First-principles data

1. a free-standing (100) film of 8 cation layers cut from tetragonal (P42/nmc) ZrO2, indexed on a 3.6 × 3.6 × 5.2 Å cell, with 3 × (O replaced by 2 F) on each face per 37 Å² cell: r2SCAN on r2SCAN+rVV10 geometries (remark: not checked against measurements; it may have no barrier to the lower form; rough, as the bare film leaves this phase; only metastable) substitution energy per O replaced with 2 F, relative to the clean slab, with HF as reactant and H2O as by-product (negative if exothermic) -1.767 eV
2. freestanding polar orthorhombic (Pmn2_1) HfO2 (011) slab with 5 cation layers, indices referred to a 3.4 × 5.1 × 3.8 Å cell, 1 F⁻ adsorbed on the positive surface and as many F substituting for O on the negative surface per 43 Å² cell: r2SCAN+rVV10 (remark: not checked against measurements; includes the effect of the field from its faces' net charge; it may have no barrier to the lower form; rough, as the bare film leaves this phase; only metastable) energy change relative to the clean slab per surface charge pair added, with HF uptake and H2O release (negative if favourable) -0.780 eV
3. freestanding Hf0.5Zr0.5O2 membrane with (001) faces and 2 cation layers, derived from the polar oIII polymorph (Pca2_1), polar axis c, Hf and Zr in alternate planes, 1×2 cell, with 1 × (O²⁻ added on the positive face and O²⁻ taken off on the negative face) per 53 Å² cell, faces named by its polarization as cut: LDA on r2SCAN+rVV10 geometries (remark: not checked against measurements; the film left that phase as it relaxed, and what it became depends on the search; rough, as the bare film leaves this phase) (E − E_bare)/N for N charge pairs placed on the film's surfaces -1.495 eV
4. 3-cation-layer free-standing (0001) slab of hexagonal wurtzite AlN (P63mc), 2×2 supercell, 3 F⁻ adsorbed on the positive surface and as many H⁺ on the negative surface per 33 Å² cell: HSE06 on r2SCAN+rVV10 geometries (remark: not checked against measurements; rough, as the bare film leaves this phase) reaction energy ΔE per +/− charge pair deposited on the surfaces of the adsorbate-free slab, with HF as reactant (negative if downhill) -2.557 eV
5. a free-standing (0001) film of 3 cation layers cut from wurtzite (P63mc) ZnO, 2×2 cell, with 2 × (F⁻ added on the positive face and H⁺ added on the negative face) per 36 Å² cell: HSE06 on r2SCAN+rVV10 geometries (remark: not checked against measurements; rough, as the bare film leaves this phase) reaction energy ΔE per +/− charge pair deposited on the surfaces of the adsorbate-free slab, with HF as reactant (negative if downhill) -1.457 eV